Computed values

ullmannite-type IrSbSe was studied in PET-OMAD-S (machine-learned potential), where its G_VRH equals 76.71 GPa, its VRH Young's modulus equals 193.2 GPa, its C11 equals 261.8 GPa, its C12 equals 69.84 GPa, its C44 equals 66.01 GPa and its isotropic Poisson ratio (VRH) equals 0.259. Zr3TiN4O2 (Cm) was studied in MACE-MPA-0 (machine-learned potential), where its G_VRH equals 72.38 GPa, its VRH Young's modulus equals 188.3 GPa, its highest zone-center phonon frequency of the computed cell equals 622.1 1/cm, its isotropic Poisson ratio (VRH) equals 0.301, its polycrystalline P-wave velocity equals 7.091 km/s and its speed of sound (shear waves, polycrystal) equals 3.784 km/s. Within SevenNet-0 (machine-learned potential), TiAuIn2 (P4/mmm) is found to have a G_VRH of 13.39 GPa, a VRH Young's modulus of 38.29 GPa, a C11 of 105.9 GPa, a C12 of 82.04 GPa, a C13 of 82.87 GPa and a C33 of 108.1 GPa. NaPt2S3 (R-3m) was studied in vdW-DF2, where its G_VRH equals 15.51 GPa, its VRH Young's modulus equals 41.17 GPa, its C11 equals 94.43 GPa, its C12 equals 33.10 GPa and its C13 equals 22.20 GPa. Within PBEsol, AlGa2PO7 (Cm) is found to have a G_VRH of 68.50 GPa, a VRH Young's modulus of 180.8 GPa, a highest zone-center phonon frequency of the computed cell of 1137 1/cm, a ΔH_mix relative to Al3PO7 (R3m) and Ga3PO7 (R3m) of 1.512 meV per atom, an isotropic Poisson ratio (VRH) of 0.320 and a polycrystalline P-wave velocity of 7.727 km/s. Within PET-OMat-S (machine-learned potential), Ti2Ni2InBi (I-42d) is found to have a G_VRH of 55.62 GPa, a VRH Young's modulus of 142.1 GPa, a C11 of 189.1 GPa, a C12 of 66.93 GPa, a C13 of 64.96 GPa and a C33 of 183.6 GPa. Within PET-OMAD-S (machine-learned potential), Mg2SnGeP4 (I-4) is found to have a G_VRH of 26.71 GPa, a VRH Young's modulus of 70.13 GPa, a C11 of 87.91 GPa, a C12 of 50.42 GPa, a C13 of 51.23 GPa and a C33 of 80.59 GPa. B7PSb6 (I-4m2) was studied in PBEsol, where its G_VRH equals 89.51 GPa, its VRH Young's modulus equals 211.9 GPa, its C11 equals 239.5 GPa, its C12 equals 29.60 GPa, its C13 equals 65.97 GPa and its C33 equals 203.3 GPa.